Calculated properties

Compound, Space group, experimental value, Method, Result
Sr2AgPbCl8, #2, -, DFT-HSE06, sizes of the largest moments within atomic spheres (Ag) 0.41 μB; sizes of the largest moments within atomic spheres (Cl) 0.13 μB
K2UI5, #62, -, DFT-HSE06, sizes of the largest moments within atomic spheres (U) 2.87 μB
ZnFeO3, #2, -, DFT-HSE06, sizes of the largest moments within atomic spheres (Fe) 3.27 μB
A-site-ordered perovskite CaCu3Cr4O12, -, -, DFT-HSE06, sizes of the largest moments within atomic spheres (Cr) 2.29 μB
CsCaCrCl6, #149, -, DFT-HSE06, sizes of the largest moments within atomic spheres (Cr) 2.78 μB
K2CoCl2F2, #12, -, DFT-HSE06, sizes of the largest moments within atomic spheres (Co) 2.55 μB
Sr4PtI4, #12, -, DFT-HSE06, sizes of the largest moments within atomic spheres (Sr) 0.10 μB
BaCuF4, I4/mcm, -, DFT-HSE06, sizes of the largest moments within atomic spheres (Cu) 0.81 μB
K2WF6, #136, -, DFT-HSE06, sizes of the largest moments within atomic spheres (W) 0.93 μB
Cs2NaYbI6, #225, -, DFT-HSE06, sizes of the largest moments within atomic spheres (Yb) 0.96 μB
YTc2O8, #164, -, DFT-HSE06, sizes of the largest moments within atomic spheres (Tc) 0.21 μB
AgPdO(PO4), #2, -, DFT-HSE06, sizes of the largest moments within atomic spheres (Pd) 0.75 μB; sizes of the largest moments within atomic spheres (O) 0.29 μB
NiTcO2, #12, -, DFT-HSE06, sizes of the largest moments within atomic spheres (Ni) 1.28 μB; sizes of the largest moments within atomic spheres (Tc) 0.15 μB
jarosite-type RbFe3(SeO4)2(OH)6, -, -, DFT-HSE06, sizes of the largest moments within atomic spheres (Fe) 4.09 μB
CaMn2O4, Pbcm, "ordered moment 3.6 μB (orthorhombic, for Mn, 4.2 K)", DFT-HSE06, sizes of the largest moments within atomic spheres (Mn) 3.29 μB
Bi2FeF11, #72, -, DFT-HSE06, sizes of the largest moments within atomic spheres (Fe) 4.03 μB; sizes of the largest moments within atomic spheres (F) 0.11 μB